HSE06 run on Ti5Cr3C2N2 [C2, no. 5] (remark: doubtful) finished: magnetic moment per atom = 0.3 μB/atom
r2SCAN run on RuPt4NiSi4 [Amm2, no. 38], under uniaxial strain of +1% in the [100] direction finished: maximum first-shell Ru–neighbour separation r_max = 2.784 Å, average transverse strain = -0.446 %
mTASK run on W2CoAg [Pmm2], at 8 GPa finished: density of states N(E) averaged over approximately EF ± 0.2 eV = 0.697 states/eV per atom, mean magnitude of the group velocity on the Fermi surface = 3.683 10⁵ m/s
PET-MAD-S 1.6 (machine-learned potential) run on La2NSF [C2/m, no. 12] finished: incompressibility = 56 GPa
mBEEF run on SbGa3P4 [P3m1, no. 156] finished: calculated band gap = 0.0 eV
TM run on In3AlNAs3 [P3m1], +1.2% biaxial strain in the (0001) plane finished: energy relative to the unstrained structure = 2.435 meV/atom, direction-averaged in-plane stress σip (positive for tension) = 1.460 GPa
LDA run on Ti2Au2AlTl [P-4m2] finished: hole effective mass (harmonic mean over directions) = 0.915 m₀, modulus of rigidity (Hill average) = 49.51 GPa, VRH Young's modulus = 132.1 GPa, elastic constant C11 = 208.8 GPa, elastic constant C12 = 82.11 GPa
SevenNet-0 (machine-learned potential) run on PdTa2O6 [P-421m, no. 113] finished: volume per atom = 12 Å3/atom